Calculated properties

r2SCAN-D4/SMD//B3LYP-D4 run on aqueous cleavage of the Si-C bond of Si(OH)2-CH2 in the ring Si(OH)2CH2(SiH2CH2) (a cluster model of SiC or SiCO) by HF, 3 further explicit waters, etchant at 1 mol/L, associative path (remark: this method missed its lab check; the change with temperature is unreliable) finished: log10 of the Eyring rate constant per bond (s⁻¹) at 80 °C and 1 M etchant = -1.2